Computed values

alpha-quartz silica, complex formed by silicon-site germanium and silicon-site aluminum (GeSi–AlSi), charge -1, C1 symmetry, local vibrational mode: the only one, mostly of atoms other than the defect's Al, in a phonon gap; DFT-r2SCAN; normalized kinetic energy distribution (KED) weight in the mode for a neighboring O atom 1.74 Å away from the defect's Al 0.77; fraction of the mode's kinetic energy on a nearby Ge atom 0.08; fraction of the mode's kinetic energy localized on the defect's Al atom 0.06
monoclinic hafnium oxide, complex formed by a hydrogen interstitial and a hydrogen interstitial (Hᵢ–Hᵢ), charge 0, C1 symmetry, local vibrational mode: the 2nd highest of 4, a rattling of H2 mixed with its rotation, which is far from harmonic; DFT-r2SCAN; modal KE fraction on the other defect H 0.96; fraction of the mode's kinetic energy on one of the two H atoms of the defect 0.03
diamond cubic silicon, complex formed by an oxygen interstitial and substitutional selenium (Oᵢ–Se(Si)), charge 0, Cs symmetry, local vibrational mode: the highest of 2, an asymmetric Si-O-Si stretch; DFT-r2SCAN; fraction of the mode's kinetic energy localized on the defect's O atom 0.80; fraction of the mode's kinetic energy on a Si atom 1.61 Å from the defect's O atom 0.12; fraction of the mode's kinetic energy on a Si atom 1.63 Å from the defect's O atom 0.08; angular deviation from ⟨111⟩ of the motion of the oxygen atom in the defect 3 degrees
4H-silicon carbide in P6₃mc, complex formed by a native carbon interstitial and a native carbon interstitial (Cᵢ–Cᵢ), 4H polytype, charge 0, Cs symmetry, local vibrational mode: the 5th highest of 7; DFT-r2SCAN (remark: may lie within the host's longitudinal optical band); fractional contribution to the mode kinetic energy from one C neighbor 1.44 Å from the defect's C 0.53; fractional contribution to the mode kinetic energy from one C neighbor 1.42 Å from the defect's C 0.11; modal KE fraction on the other defect C 0.11; fraction of the mode's kinetic energy on one of the two C atoms of the defect 0.04; fraction of the mode's kinetic energy on a Si atom 1.75 Å from the defect's C atom 0.03; fraction of the mode's kinetic energy on a Si atom 1.71 Å from the defect's C atom 0.02